First-principles data

Task: estimate the LAK on r²SCAN geometries result for a Ga atom (bonded to 4 O and 1 H; to 4 O without the defect; 2.06 Å from the defect) at an O vacancy holding two H (charge +2; as one H on metal and a hydroxyl; the missing O was bonded to 2 In, 1 Ga and 1 Zn; nearest metals Zn at 2.0 Å, Ga at 2.1 Å, In at 2.5 Å, In at 2.9 Å and Ga at 3.2 Å) in amorphous In-Ga-Zn-O (In:Ga:Zn = 1:2:1) (remark: such values missed their lab check; a learned potential made the glass).
Answer: C_Q(⁷¹Ga) -14.2 MHz